First-principles data

La3Rh9B2Sb (P-3m1), substitutional chlorine impurity at the boron site, site fraction 1/4 by r2SCAN+SOC => electronic density of states near the Fermi level (within about 0.4 eV) 0.590 states/eV per atom
Ba2CoSi2O7 (C2/c), neutral Ba vacancy, 24-atom cell by hybrid DFT (HSE06) => average outward relaxation of the first-neighbor shell around the defect 0.168 Å, largest displacement of a host atom 0.302 Å